Computed values

Zr$_2$GeSiO$_8$ (I-4), (110)-plane biaxial strain: +3%; rigid-ion Morse (force field); strain energy per atom 23.49 meV/atom; average in-plane stress (tensile positive) 11.53 GPa
ordered MoS$_{1.25}$Se$_{0.75}$ (P3m1), +2.4% biaxial (0001) strain at constant perpendicular cell length; PET-OMat-S+D3(BJ) (machine-learned potential); strain energy per atom 15.80 meV/atom; average in-plane stress (tensile positive) 5.577 GPa
TaMo$_5$N$_6$ (C2/m), +2.4% uniaxial deformation along [010], cell otherwise fixed; PET-MAD-S 1.6 (machine-learned potential); strain energy per atom 7.263 meV/atom; longitudinal stress in uniaxial tension (+) or compression (−) 9.527 GPa
Na2TaNbO6 (R3), +1.5% biaxial strain in the (0001) plane; DFT-PBE; strain energy per atom 3.903 meV/atom; average in-plane stress (tensile positive) 3.268 GPa
ordered ZnSe$_{0.4}$Te$_{0.6}$ (R3m), (10-10)-plane biaxial strain: +1%; Stillinger-Weber (force field); strain energy per atom 1.756 meV/atom; average in-plane stress (tensile positive) 1.063 GPa
perovskite thallium manganese fluoride, +2.25% uniaxial deformation along [001]; PET-OMat-S (machine-learned potential); strain energy per atom 1.816 meV/atom; longitudinal stress in uniaxial tension (+) or compression (−) 1.558 GPa
Fe$_6$PtGe (P4/mmm), -1.6% uniaxial deformation along [001]; SevenNet-l3i5 (machine-learned potential) (remark: doubtful: it relaxed to a cell whose proportions differ from the given one's by over 8%); strain energy per atom 0.483 meV/atom; longitudinal stress in uniaxial tension (+) or compression (−) -0.678 GPa
hexagonal sodium antimonide, (11-20)-plane biaxial strain: -2.4%; SevenNet-l3i5 (machine-learned potential); strain energy per atom 4.269 meV/atom; average in-plane stress (tensile positive) -1.004 GPa
10H-zinc sulfide (P6$_3$mc), +3% uniaxial deformation along [0001]; Stillinger-Weber (force field); strain energy per atom 3.475 meV/atom; longitudinal stress in uniaxial tension (+) or compression (−) 1.925 GPa
W$_2$MoCrN$_4$ (P-3m1), -0.75% uniaxial deformation along [11-20]; MACE-MPA-0 (machine-learned potential); strain energy per atom 0.799 meV/atom; longitudinal stress in uniaxial tension (+) or compression (−) -3.576 GPa
In$_2$GaSb$_2$Bi (Imm2), -4.5% uniaxial deformation along [001], cell otherwise fixed; DFT-PBEsol (remark: doubtful); strain energy per atom 13.28 meV/atom
cubic BaZrO3 (Pm-3m), -1.5% biaxial strain in the (001) plane; DFT-PBE; strain energy per atom 7.627 meV/atom; average in-plane stress (tensile positive) -5.304 GPa
NbRh (Pmma), -2% uniaxial deformation along [010]; DFT-PBEsol (remark: doubtful); strain energy per atom 6.607 meV/atom
zirconium trichloride (ZrCl$_3$) (P6$_3$/mcm), +1.5% uniaxial deformation along [1-100], cell otherwise fixed; DFT (LDA); strain energy per atom 0.614 meV/atom; longitudinal stress in uniaxial tension (+) or compression (−) 0.451 GPa
TiW (Cmmm), +3% biaxial strain in the (010) plane; EAM (force field); strain energy per atom 31.97 meV/atom; average in-plane stress (tensile positive) 9.652 GPa
NiCo$_5$Pd$_2$ (P3m1), (0001)-plane biaxial strain: -1.5%; MACE-MPA-0 (machine-learned potential); strain energy per atom 7.035 meV/atom; average in-plane stress (tensile positive) -6.347 GPa
ordered Ti$_{0.5}$Zr$_{0.5}$S$_2$ (P-3m1), (0001)-plane biaxial strain: +2.4%; CHGNet 0.3.0+D3(BJ) (machine-learned potential); strain energy per atom 8.383 meV/atom; average in-plane stress (tensile positive) 3.291 GPa
SnGeSi$_2$O$_8$ (Pm), +2.4% uniaxial deformation along [001]; rigid-ion Morse (force field); strain energy per atom 5.301 meV/atom; longitudinal stress in uniaxial tension (+) or compression (−) 7.434 GPa
W$_4$GaS$_8$ (F-43m), (001)-plane biaxial strain: +1.5%; GFN1-xTB (tight binding); strain energy per atom -0.326 meV/atom; average in-plane stress (tensile positive) 1.431 GPa
Mn$_2$Ni$_4$InSb (R-3m), (0001)-plane biaxial strain: +0.5%; PET-OMat-S (machine-learned potential); strain energy per atom 0.567 meV/atom; average in-plane stress (tensile positive) 1.307 GPa
ordered Sn$_{0.5}$Si$_{0.5}$ (F-43m), (111)-plane biaxial strain: -3%; PET-MAD-S 1.6+D3(BJ) (machine-learned potential); strain energy per atom 19.08 meV/atom; average in-plane stress (tensile positive) -4.042 GPa
ordered Ga$_{0.125}$Al$_{0.875}$ (Cmmm), -3% uniaxial deformation along [010], cell otherwise fixed; MACE-MPA-0 (machine-learned potential); strain energy per atom 5.712 meV/atom; longitudinal stress in uniaxial tension (+) or compression (−) -3.890 GPa
Cs2Zn3ZrF12 (R-3m), +3.6% biaxial strain in the (0001) plane; SevenNet-l3i5 (machine-learned potential); strain energy per atom 12.02 meV/atom; average in-plane stress (tensile positive) 2.878 GPa
hexagonal-diamond germanium (P6$_3$/mmc), +1.6% uniaxial deformation along [11-20]; DFT-PBEsol; strain energy per atom 2.077 meV/atom; longitudinal stress in uniaxial tension (+) or compression (−) 1.760 GPa
MgZn$_5$O$_6$ (P3m1), (0001)-plane biaxial strain: +2%; rigid-ion Morse (force field); strain energy per atom 4.467 meV/atom; average in-plane stress (tensile positive) 2.813 GPa
alpha-germanium telluride, (0001)-plane biaxial strain: -1.6%; DFT (LDA); strain energy per atom 4.529 meV/atom; average in-plane stress (tensile positive) -1.785 GPa
4H-SiC (P63mc), +1.6% biaxial strain in the (11-20) plane, other dimensions held; PET-OMAD-S (machine-learned potential); strain energy per atom 8.846 meV/atom; average in-plane stress (tensile positive) 8.312 GPa
ordered MoSe$_{0.5}$S$_{1.5}$, two-dimensional crystal, uniaxial strain ε$_{xx}$ = +2.4%, x ∥ shortest lattice vector; Stillinger-Weber (force field); strain energy per atom 4.822 meV/atom; uniaxial membrane stress (negative in compression) 2.182 N/m
CoNiSb6 (C2/m), +1% biaxial strain in the (001) plane; DFT-PBE; strain energy per atom 2.150 meV/atom; average in-plane stress (tensile positive) 1.420 GPa
V$_3$C$_2$F (P-4m2), (001)-plane biaxial strain: -2.4%; PET-OMat-S (machine-learned potential); strain energy per atom 13.96 meV/atom; average in-plane stress (tensile positive) -8.673 GPa
Ba$_2$ScTaO$_6$ (P4/mmm), (001)-plane biaxial strain: -2.4%; DFT-r2SCAN; strain energy per atom 20.09 meV/atom; average in-plane stress (tensile positive) -10.04 GPa
MnCoF$_4$ (Cmmm), +1.6% uniaxial deformation along [100]; MACE-MPA-0 (machine-learned potential); strain energy per atom 1.192 meV/atom; longitudinal stress in uniaxial tension (+) or compression (−) 1.789 GPa